{"compound": "reaction CH3OH* → CH3* + OH* on Rh(111) precovered with 2.5 Me-amd per nm²", "system": "1.57 nm² cell, Me-amd: N,N'-dimethylacetamidinate", "method": "rev-vdW-DF2", "remark": "not checked against measurements", "reaction energy at infinite separation of the adsorbed species [eV]": -0.10}
{"compound": "polar orthorhombic (Pca21) Hf0.5Zr0.5O2 with Sr on 3.12% of the cation sites and compensating vacancies on 1.56% of the O sites", "system": "(001) film at -1% biaxial strain, one quasi-random Zr16Hf15SrO63 cell, lowest unconstrained path found for polarization reversal in 32 formula units", "method": "HSE06 on r²SCAN+rVV10 geometries", "remark": "not checked against measurements", "polarization switching barrier [meV per formula unit]": 33.7}
{"compound": "cubic yttrium sesquioxide", "system": "point defect Fe_Y, 6-coordinate Y site, mean Y–O bond length 2.28 Å, spin-only moments 5 μB (charge 0) and 4 μB (charge -1)", "method": "DD-r²SCAN", "remark": "such values missed their lab check", "emission bandwidth at 0 K for electron capture by a center of charge 0 [eV]": 0.62}
{"compound": "a-InGaZnO (In:Ga:Zn = 1:2:1)", "system": "O atom (bonded to 1 In and 2 Ga; 3.71 Å from the defect) at an O vacancy holding one H (charge -1; as H on metal; the missing O was bonded to 1 In, 1 Ga and 1 Zn; nearest metals In at 1.6 Å, Zn at 1.9 Å, Ga at 2.1 Å, Ga at 3.1 Å and Ga at 3.3 Å)", "method": "HSE06 on r²SCAN geometries", "remark": "such values missed their lab check; a learned potential made the glass; it may ionize in a larger cell; metals trap two of the electrons, and in HSE06 such forms are almost never as stable as charge +1; includes a lasting rearrangement of the glass", "electric quadrupole coupling constant C_Q of the O-17 nucleus [MHz]": -3.24}